First-principles data

| formula | space group | case | functional | result |
|---|---|---|---|---|
| orthorhombic AlSeI | Pnma, #62 | Be_Al | the study of a defect (r2SCAN+rVV10, against HSE06's band edges, with one trapped carrier's self-interaction removed) | mid-gap defect formation energy in the most favourable chemical-potential limit 0.79 eV; acceptor PL peak energy 1.30 eV |
| trigonal PbThI6 | P-31c, #163 | H_i | the study of a defect (r2SCAN+rVV10, against HSE06's band edges) | mid-gap defect formation energy in the most favourable chemical-potential limit 1.70 eV; E_f(H_i⁺, EF = E_VBM) 0.38 eV |
| Zr2O2SeS | P4/nmm | Y on Zr's site | the study of a defect (r2SCAN+rVV10, against HSE06's band edges) | mid-gap defect formation energy in the most favourable chemical-potential limit 0.49 eV |
| monoclinic BeAl4B2O10 | P21/c, #14 | H_i | the study of a defect (r2SCAN, against HSE06's band edges) | mid-gap defect formation energy in the most favourable chemical-potential limit 1.55 eV; E_f(H_i⁺) at the VBM referenced to H2(g) -2.66 eV |